Simulation summary

AM05 predicts that tetragonal TiPd (P4/nmm, tetragonal) has a density of states within about 0.2 eV of the Fermi energy of 1.049 states/eV per atom and an avg. Fermi velocity vF of 2.586 10⁵ m/s. DFT-LDA predicts that UPtSn (P-62m) (+1.5% uniaxial strain along [1-100]) has a density of states within about 0.2 eV of the Fermi energy of 2.632 states/eV per atom, a spin polarisation in the vicinity of the Fermi level of 71.78 % and a largest local spin magnetic moment μ_spin of 2.194 μ_B. HSE06 hybrid DFT predicts that monoclinic Fe2Pt3Cu2 (C2/m, monoclinic) has a density of states within about 0.2 eV of the Fermi energy of 0.399 states/eV per atom, a spin polarisation in the vicinity of the Fermi level of -35.23 % and a largest local spin magnetic moment μ_spin of 3.512 μ_B. DFT (PBEsol) predicts that orthorhombic Sc2MnNi3 (Cmmm, orthorhombic) (-0.8% uniaxial strain along [001]) has a density of states within about 0.2 eV of the Fermi energy of 0.701 states/eV per atom, a spin polarisation in the vicinity of the Fermi level of -21.47 %, a largest local spin magnetic moment μ_spin of 3.325 μ_B, an elastic strain energy of 0.284 meV atom⁻¹ and a uniaxial normal stress (compression negative) of -0.598 GPa. v2-sregTM predicts that monoclinic AgCu3 (C2/m, monoclinic) (+2.4% biaxial strain in the (001) plane, other dimensions held) has a density of states within about 0.2 eV of the Fermi energy of 0.312 states/eV per atom and an avg. Fermi velocity vF of 9.901 10⁵ m/s. DFT (PBEsol) gives L12 Fe3Ga (-0.75% uniaxial strain along [111]) a density of states within about 0.2 eV of the Fermi energy of 0.563 states/eV per atom, an avg. Fermi velocity vF of 2.661 10⁵ m/s, a spin polarisation in the vicinity of the Fermi level of -2.90 %, a largest local spin magnetic moment μ_spin of 2.300 μ_B, an elastic strain energy of 0.761 meV atom⁻¹ and a uniaxial normal stress (compression negative) of -2.470 GPa. When unstrained Fe3Ga (Fm-3m) is measured, the ordered moment is 1.5 μB (for Fe, 298 K, site A). r2SCAN meta-GGA predicts that orthorhombic PtCuPTe2 (Cmc21, orthorhombic) has a density of states within about 0.2 eV of the Fermi energy of 0.210 states/eV per atom. DFT-LDA gives tetragonal Ni7AlGe2 (I4/mmm, tetragonal) a density of states within about 0.2 eV of the Fermi energy of 0.428 states/eV per atom. BEEF-vdW predicts that tetragonal Sc3VCo4 (P4/mmm, tetragonal) has a density of states within about 0.2 eV of the Fermi energy of 0.835 states/eV per atom. HSE12 predicts that monoclinic NiAgSn2 (P21/m, monoclinic) (-1.5% uniaxial strain along [010]) has a density of states within about 0.2 eV of the Fermi energy of 0.273 states/eV per atom. r2SCAN meta-GGA predicts that Ta2MoOs (Fm-3m) (+1.5% biaxial strain in the (111) plane) has a density of states within about 0.2 eV of the Fermi energy of 0.231 states/eV per atom, an avg. Fermi velocity vF of 4.963 10⁵ m/s, an elastic strain energy of 10.16 meV atom⁻¹ and an average in-plane stress (tensile positive) of 6.665 GPa. r2SCAN+D3(BJ) predicts that rhombohedral Hf2VS6 (R-3, rhombohedral) (+3% biaxial strain in the (0001) plane) has a density of states within about 0.2 eV of the Fermi energy of 0.408 states/eV per atom, a spin polarisation in the vicinity of the Fermi level of 86.51 % and a largest local spin magnetic moment μ_spin of 1.282 μ_B. WC gives tetragonal HfCrPd6 (P4/mmm, tetragonal) a density of states within about 0.2 eV of the Fermi energy of 0.896 states/eV per atom, a spin polarisation in the vicinity of the Fermi level of 64.85 % and a largest local spin magnetic moment μ_spin of 2.961 μ_B. mBEEF predicts that monoclinic Fe2Au6Ni (C2/m, monoclinic) has a density of states within about 0.2 eV of the Fermi energy of 0.461 states/eV per atom, a spin polarisation in the vicinity of the Fermi level of -39.97 % and a largest local spin magnetic moment μ_spin of 3.335 μ_B. HLE17 gives tetragonal hafnium(II) oxide (I41md, tetragonal) a density of states within about 0.2 eV of the Fermi energy of 0.176 states/eV per atom and an avg. Fermi velocity vF of 1.882 10⁵ m/s. DFT (PBEsol) predicts that hexagonal LaGa2 (P6/mmm, hexagonal) (+2% uniaxial strain along [1-100]) has a density of states within about 0.2 eV of the Fermi energy of 0.569 states/eV per atom, an avg. Fermi velocity vF of 4.419 10⁵ m/s, an elastic strain energy of 4.161 meV atom⁻¹ and a uniaxial normal stress (compression negative) of 2.887 GPa. AM05 gives VIn2AlO6 (R3) a density of states within about 0.2 eV of the Fermi energy of 0.576 states/eV per atom, a spin polarisation in the vicinity of the Fermi level of 99.10 % and a largest local spin magnetic moment μ_spin of 1.789 μ_B. r2SCAN meta-GGA gives rhombohedral Fe4CoAl2 (R-3m, rhombohedral) (at 6 GPa) a density of states within about 0.2 eV of the Fermi energy of 0.549 states/eV per atom, a spin polarisation in the vicinity of the Fermi level of -30.80 % and a largest local spin magnetic moment μ_spin of 2.588 μ_B. r2SCAN meta-GGA gives Mn2FePd6 (Fmmm) (remark: not the ground state) a density of states within about 0.2 eV of the Fermi energy of 0.479 states/eV per atom, a spin polarisation in the vicinity of the Fermi level of -47.79 % and a largest local spin magnetic moment μ_spin of 4.008 μ_B. r2SCAN meta-GGA predicts that trigonal Ni2PdIn2 (P3m1, trigonal) (on the lattice of Ni2CuIn2) has a density of states within about 0.2 eV of the Fermi energy of 0.520 states/eV per atom, a shear modulus (VRH average) of 44.26 GPa, a Young's modulus (Voigt–Reuss–Hill average) of 120.8 GPa, an elastic modulus C11 of 200.7 GPa, an elastic modulus C12 of 126.7 GPa and an elastic modulus C13 of 98.34 GPa. WC gives monoclinic ordered TiGe0.4Si0.6 (P2/m, monoclinic) a density of states within about 0.2 eV of the Fermi energy of 0.566 states/eV per atom. r2SCAN+rVV10 gives Ti5Al2C3 MAX phase a density of states within about 0.2 eV of the Fermi energy of 0.315 states/eV per atom. r2SCAN meta-GGA predicts that orthorhombic vanadium(II) sulfide (Pnma, orthorhombic) has a density of states within about 0.2 eV of the Fermi energy of 0.874 states/eV per atom. DFT (PBEsol) gives CoNi2 (Cmcm) a density of states within about 0.2 eV of the Fermi energy of 1.172 states/eV per atom, a spin polarisation in the vicinity of the Fermi level of -74.25 %, a shear modulus (VRH average) of 118.2 GPa, a Young's modulus (Voigt–Reuss–Hill average) of 303.4 GPa, a largest local spin magnetic moment μ_spin of 1.723 μ_B and a Poisson's ratio from the Hill-averaged bulk and shear moduli of 0.283.